Computed values

1. B2H6 on an unpassivated Ge(100) wafer surface, p(2×2) with buckled dimers, coverage 0.78 per nm², reacted: 1 of its B on 1 Ge, 1 of its H on 1 Ge, rearranged, and in the adsorbate 1 B-H bond opened: RPBE-D3//r2SCAN+rVV10 (remark: the same calculation in r2SCAN+rVV10 missed its lab check; other products may be lower) reactive adsorption energy from the gas (negative if exothermic) -0.32 eV